DFT results

GGA-PBE gives Zn4Si3GeN8 in P1 a formation energy of -0.5 eV/atom.
PET-OMat-S (machine-learned potential) predicts that YSc₃Al₂N₆ in Pmm2 has a formation energy of -1.5 eV/atom.